DFT results

[the learned potential PET-MAD (on structures that it relaxed and DFT didn't)] orthorhombic Ag3IBr2 [Immm], ion: Ag, by: vacancy: migration barrier for Ag by vacancies, by a learned potential = 0.12 eV, migration barrier for Ag by vacancies in all three directions, by a learned potential = 0.20 eV